We ran hybrid DFT (HSE06) on V_O + N near the interface of a-Al₂O₃ on a-InGaZnO₄ (in the amorphous Al₂O₃, 5.1 Å away from interface 1) (remark: one site in one model; this method missed its lab check) and found that its ε(+1/0) − E_VBM, a-InGaZnO₄ is 1.61 eV and its ε(0/-1) − E_VBM, a-InGaZnO₄ is 2.15 eV.
We ran HISS on model 2 of the a-SiO₂/a-InGaZnO₄ interface with a nearby O vacancy and added H (in the amorphous SiO₂, 1.7 Å away from interface 1) (remark: one site in one model; the passivant doesn't stay bonded at the defect; includes a wider rearrangement of the stack; an unsure charge correction; its depth differs with its charge; the same calculation in HSE06 missed its lab check) and found that its ε(+3/-1) − E_VBM, a-InGaZnO₄ is 3.05 eV.